Simulation summary

| formula | symmetry | method | L* (CIELAB colour) | CIELAB red-green coordinate a* | yellowness (b*) | CIELAB chroma C* |
|---|---|---|---|---|---|---|
| Ba₂Pd₆InP | R3̄m | DFT (r2SCAN) | 76 | -2 | -1 | 2 |
| ThP | Fm-3m | DFT (r2SCAN) | 51 | 1 | -12 | 12 |
| MgAl₃ | P6₃/mmc | DFT (r2SCAN) | 96 | 0.00 | 0.00 | 0.00 |
| PdZn₃ | Pmmn | DFT (r2SCAN) | 85 | 0.00 | 22 | 22 |
| La₂Rh₄CuSn₃ | P4̄m2 | DFT (r2SCAN) | 77 | 3 | 0.00 | 3 |
| Sc₄WRu₅ | P4/mmm | DFT (r2SCAN) | 76 | 4 | 3 | 5 |
| Heusler LaAu₂In | Fm3̄m | DFT (r2SCAN) | 83 | 3 | 31 | 31 |
| Ba₂CaPd₄In₃ | P4̄m2 | DFT (r2SCAN) | 79 | 4 | 18 | 18 |
| PtSn₅Se₄ | I4/mmm | r²SCAN+rVV10 | 83 | 0.00 | 3 | 3 |
| CaY2Rh9 | R-3m | DFT (r2SCAN) | 85 | 0.00 | 4 | 4 |
| SrPt₂Sn₂ | P2₁/m | DFT (r2SCAN) | 84 | -1 | 11 | 11 |
| Ir3Zn2 | R-3m | DFT (r2SCAN) | 83 | 0.00 | 0.00 | 0.00 |
| CaPt₂Zn₄ | P4₂/mnm | DFT (r2SCAN) | 82 | -1 | 10 | 10 |
| La₂AlGe₃ | Pmm2 | DFT (r2SCAN) | 78 | 4 | 9 | 10 |
| Mg₂Ir₂Si | C2/c | DFT (r2SCAN) | 72 | 0.00 | -1 | 1 |
| FePd3 | P63/mmc | DFT (r2SCAN) | 85 | 0.00 | 3 | 3 |